Calculated properties

Q: What does r2SCAN give for MnAgAu2 (Fm-3m)?
A: The unscreened intraband plasma energy is 6.15 eV, the −ε1/ε2 at 633 nm is 0.77, the solar energy absorption of an opaque layer is 27 %, the visible light transmittance of a 10 nm film is 31 % and the average interband contribution to Im(ε) in the 800–2500 nm range is 49.

Task: estimate the r2SCAN result for SrPtSn (P-62m).
Answer: unscreened intraband plasma energy 3.69 eV, smallest eigenvalue of the unscreened plasma frequency tensor 3.12 eV, lowest bulk plasmon energy 12.81 eV, −ε1/ε2 at 633 nm 0.09, solar energy absorption of an opaque layer 47 % and visible light transmittance of a 10 nm film 33 %

Q: What does r2SCAN give for Y5Sc4 (I4/mmm)?
A: The unscreened intraband plasma energy is 2.06 eV, the smallest eigenvalue of the unscreened plasma frequency tensor is 1.89 eV, the lowest bulk plasmon energy is 12.33 eV, the −ε1/ε2 at 633 nm is 0.24, the solar energy absorption of an opaque layer is 44 % and the visible light transmittance of a 10 nm film is 33 %.

Task: estimate the r2SCAN result for Sc4Rh2PdIn (R-3m).
Answer: unscreened intraband plasma energy 4.80 eV, smallest eigenvalue of the unscreened plasma frequency tensor 4.44 eV, lowest bulk plasmon energy 12.60 eV, −ε1/ε2 at 633 nm 0.15, solar energy absorption of an opaque layer 42 % and visible light transmittance of a 10 nm film 49 %